According to WC, BeCd2S2Se2Zn (space group Pm, monoclinic) (remark: doubtful: it includes the strain energy of another functional's geometry) has a ΔH_mix relative to BeCdSSe (Pmc21) and ZnCdSSe (Pmc21) of 6.113 meV per atom.